DFT results

orthorhombic zinc germanium nitride; an optimally tuned hybrid (PBE-based); tuned percentage of short-range HF exchange 22.3 %; spatial spread of the Wannier orbital on which the hybrid functional is tuned 1.44 Å²
ilmenite-type lithium metaarsenate; an optimally tuned hybrid (PBE-based); tuned percentage of short-range HF exchange 27.0 %; spatial spread of the Wannier orbital on which the hybrid functional is tuned 0.82 Å²
pyrochlore cadmium pyrotantalate; an optimally tuned hybrid (PBE-based); tuned percentage of short-range HF exchange 22.4 %; spatial spread of the Wannier orbital on which the hybrid functional is tuned 1.20 Å²
Mg2Al2Se3S2 [P-3m1]; an optimally tuned hybrid (PBE-based); tuned percentage of short-range HF exchange 37.5 %; spatial spread of the Wannier orbital on which the hybrid functional is tuned 2.33 Å²
tantalum vanadium oxide Ta9VO25 [I-4, #82]; an optimally tuned hybrid (PBE-based); tuned percentage of short-range HF exchange 24.7 %; spatial spread of the Wannier orbital on which the hybrid functional is tuned 1.18 Å²
Cu2AlBS4 [I-4, #82]; an optimally tuned hybrid (PBE-based); tuned percentage of short-range HF exchange 24.4 %; spatial spread of the Wannier orbital on which the hybrid functional is tuned 3.82 Å²
zirconium titanium oxide Zr2TiO6 [P42/mnm, #136]; an optimally tuned hybrid (PBE-based); tuned percentage of short-range HF exchange 23.6 %; spatial spread of the Wannier orbital on which the hybrid functional is tuned 1.11 Å²
Ca6HfO8 [Fm-3m]; an optimally tuned hybrid (PBE-based); tuned percentage of short-range HF exchange 29.9 %; spatial spread of the Wannier orbital on which the hybrid functional is tuned 1.13 Å²
Ag2MgGeO4 [I-4, #82]; an optimally tuned hybrid (PBE-based); tuned percentage of short-range HF exchange 41.3 %; spatial spread of the Wannier orbital on which the hybrid functional is tuned 0.75 Å²
In2Ga3As3S3 [Pmm2, #25]; an optimally tuned hybrid (PBE-based); tuned percentage of short-range HF exchange 30.3 %; spatial spread of the Wannier orbital on which the hybrid functional is tuned 2.01 Å²
MgGeP2 [I-42d]; an optimally tuned hybrid (PBE-based); tuned percentage of short-range HF exchange 23.0 %; spatial spread of the Wannier orbital on which the hybrid functional is tuned 2.94 Å²
AgMg2InSe4 [Cm]; an optimally tuned hybrid (PBE-based); tuned percentage of short-range HF exchange 33.6 %; spatial spread of the Wannier orbital on which the hybrid functional is tuned 2.38 Å²
titanium tin oxide Ti9SnO20 [C2/m, #12]; an optimally tuned hybrid (PBE-based); tuned percentage of short-range HF exchange 22.5 %; spatial spread of the Wannier orbital on which the hybrid functional is tuned 1.05 Å²
Ca2Ge3O8 [C2/m, #12]; an optimally tuned hybrid (PBE-based); tuned percentage of short-range HF exchange 28.2 %; spatial spread of the Wannier orbital on which the hybrid functional is tuned 0.91 Å²
Mg2GaSbN4 [Pmn21]; an optimally tuned hybrid (PBE-based); tuned percentage of short-range HF exchange 22.4 %; spatial spread of the Wannier orbital on which the hybrid functional is tuned 1.36 Å²